With LDA, we obtain for BaPt₃ [R-3m, #166] (-4.5% uniaxial strain parallel to [11-20]) an average DOS within approximately ±0.2 eV of the Fermi level of 0.576 states/eV per atom and an average Fermi velocity of 5.276 10⁵ m/s.
Calculations on Ga2AlNP2 [I-4m2] with r2SCAN yield a directionally averaged hole effective mass (harmonic mean) of 0.302 m0.
With r2SCAN, we obtain for BaMg₂SbBi [Cm, #8] a volume per atom of 33.4 Å³ per atom.
Calculations on Ti₂VRh [P4/mmm, #123] with HSE06 (remark: without LO-TO splitting) yield a top zone-centre optical mode of 320 cm-1.